DFT results

compound & space group & system & experiment & method & remark & result \\
\hline
1T-platinum ditelluride & - & under uniaxial strain of -1% in the [11-20] direction & - & r2SCAN-L & - & density of states within about 0.2 eV of the Fermi level 0.390 states/eV per atom; mean Fermi velocity 4.722 10⁵ m/s; energy relative to the unstrained cell 0.747 meV/atom; uniaxial stress, positive in tension -0.930 GPa \\
NiAu3 & P4/mmm & - & - & WC & - & density of states within about 0.2 eV of the Fermi level 0.559 states/eV per atom; mean Fermi velocity 5.282 10⁵ m/s \\
Co2HfGa & P4/mmm & -3% biaxial strain in the (001) plane & - & BLYP & - & density of states within about 0.2 eV of the Fermi level 0.488 states/eV per atom; mean Fermi velocity 3.793 10⁵ m/s \\
Ta3VW4 & #65 & - & - & r2SCAN & - & density of states within about 0.2 eV of the Fermi level 0.807 states/eV per atom \\
LaZrBi & P4/nmm & - & - & vdW-DF2 & - & density of states within about 0.2 eV of the Fermi level 1.109 states/eV per atom \\
Ti2SnN & #166 & constrained to the Ti2GeN lattice & - & PBEsol & - & density of states within about 0.2 eV of the Fermi level 0.732 states/eV per atom; mean Fermi velocity 3.670 10⁵ m/s \\
Mg5Y3 & #139 & constrained to the Mg5Sc3 lattice & - & vdW-DF2 & - & density of states within about 0.2 eV of the Fermi level 0.763 states/eV per atom \\
Ca2RuNiGe2 & #115 & - & - & MS-B86bl & - & density of states within about 0.2 eV of the Fermi level 0.558 states/eV per atom \\
ordered CuSn0.5Ge0.5O3 & #25 & - & - & rVV10 & not the ground state & density of states within about 0.2 eV of the Fermi level 0.189 states/eV per atom; spin polarisation near the Fermi level -20.26 %; largest spin moment on one atom 0.597 μB \\
hexagonal close-packed elemental ruthenium & - & under uniaxial strain of -1.5% in the [11-20] direction & - & rSCAN & - & density of states within about 0.2 eV of the Fermi level 0.766 states/eV per atom; mean Fermi velocity 6.838 10⁵ m/s \\
rock-salt cadmium(II) selenide & - & -1% biaxial strain parallel to (001) & - & PBEsol & - & density of states within about 0.2 eV of the Fermi level 0.293 states/eV per atom; mean Fermi velocity 4.230 10⁵ m/s; energy relative to the unstrained cell 1.808 meV/atom; mean in-plane stress, positive in tension -1.398 GPa \\
CuPd2In & #225 & constrained to the HfPd2In lattice & - & HISS & - & density of states within about 0.2 eV of the Fermi level 0.327 states/eV per atom; mean Fermi velocity 10.32 10⁵ m/s \\
NbMo3 & P42/mmc & - & - & optB88-vdW & - & density of states within about 0.2 eV of the Fermi level 0.769 states/eV per atom \\
CaPdRuSi2 & #119 & - & - & WC & - & density of states within about 0.2 eV of the Fermi level 0.358 states/eV per atom \\
Pd2In3 & #164 & under uniaxial strain of -2% in the [11-20] direction & - & HISS & - & density of states within about 0.2 eV of the Fermi level 0.221 states/eV per atom; uniaxial stress, positive in tension -2.336 GPa \\
ScCuPtSn & #216 & - & - & rev-vdW-DF2 & - & density of states within about 0.2 eV of the Fermi level 0.385 states/eV per atom; mean Fermi velocity 5.229 10⁵ m/s \\
W2Ta & #63 & - & - & optB86b-vdW & - & density of states within about 0.2 eV of the Fermi level 0.409 states/eV per atom \\
nickel monoboride (NiB) & #63 & - & - & r2SCAN & - & density of states within about 0.2 eV of the Fermi level 0.267 states/eV per atom; mean Fermi velocity 5.077 10⁵ m/s; Drude plasma energy (mean over directions) 5.080 eV; resistivity times mean free path, ρλ (mean over directions) 10.95 10⁻¹⁶ Ω m² \\
copper(I) antimonide (Cu3Sb) & #139 & constrained to the Ni3Sb lattice & - & HSE06 & - & density of states within about 0.2 eV of the Fermi level 0.255 states/eV per atom; mean Fermi velocity 8.763 10⁵ m/s \\
SrPd2Sb & #166 & - & - & HSE06 & - & density of states within about 0.2 eV of the Fermi level 0.370 states/eV per atom; mean Fermi velocity 6.920 10⁵ m/s \\
TaPd6In & #123 & - & - & r2SCAN+SOC & - & density of states within about 0.2 eV of the Fermi level 0.139 states/eV per atom \\
Ba3MgO & Pm-3m & +1% biaxial strain in the (001) plane & - & optB88-vdW & - & density of states within about 0.2 eV of the Fermi level 0.986 states/eV per atom; energy relative to the unstrained cell 0.453 meV/atom; mean in-plane stress, positive in tension 0.261 GPa \\
Sn2Si2CGe3 & #38 & at p = 2 GPa & - & HSE06 & - & density of states within about 0.2 eV of the Fermi level 0.068 states/eV per atom \\
Cu3Si2 & C2/m & - & - & HISS+SOC & - & density of states within about 0.2 eV of the Fermi level 0.203 states/eV per atom \\
ordered Al0.75In0.25Se & #221 & under uniaxial strain of +1.6% in the [110] direction & - & PBEsol & doubtful & density of states within about 0.2 eV of the Fermi level 0.490 states/eV per atom \\
Lu3Zn2Ga & P4/mmm & on the lattice of Y3Zn2Ga & - & HSE06 & - & density of states within about 0.2 eV of the Fermi level 0.481 states/eV per atom \\
CuHf2As3 & #115 & constrained to the CuHf2Sb3 lattice & - & LDA & - & density of states within about 0.2 eV of the Fermi level 0.452 states/eV per atom \\
Fe3Al & Fm-3m & +1% biaxial strain in the (001) plane & unstrained Fe3Al (Fm-3m): ordered moment 1.46 μB (for Fe, Fe II site, average) & HSE12s & doubtful: the cells may be in different spin or electronic states, so their differences needn't come from the stated change & density of states within about 0.2 eV of the Fermi level 0.449 states/eV per atom; spin polarisation near the Fermi level -51.53 %; largest spin moment on one atom 3.275 μB; energy relative to the unstrained cell -28.10 meV/atom; mean in-plane stress, positive in tension -10.99 GPa \\
AgGa3 & #123 & - & - & TM & - & density of states within about 0.2 eV of the Fermi level 0.386 states/eV per atom; mean Fermi velocity 12.48 10⁵ m/s \\
Pt7Ag & #225 & constrained to the Pt7Ni lattice & - & LDA & doubtful & density of states within about 0.2 eV of the Fermi level 1.288 states/eV per atom \\
MgSn2Se3 & #164 & - & - & LDA & - & density of states within about 0.2 eV of the Fermi level 0.036 states/eV per atom \\
Sr2CuN2 & #139 & - & - & HSE06 & - & density of states within about 0.2 eV of the Fermi level 0.613 states/eV per atom \\